Simulation summary

When Ti2MoSn (space group Ama2) is calculated with DFT-HSE06 (remark: doubtful: it includes the strain energy of another functional's geometry), the formation energy from the elements is -0.3 eV atom⁻¹.
We ran PET-OMAD-S+D3(BJ) (machine-learned potential) on Tl2CaO2 (space group R-3m) and found that its VRH shear modulus G is 26.95 GPa, its VRH-averaged elastic modulus E is 69.73 GPa, its c11 is 119.6 GPa, its c12 is 43.01 GPa, its c13 is 31.46 GPa and its c33 is 73.96 GPa.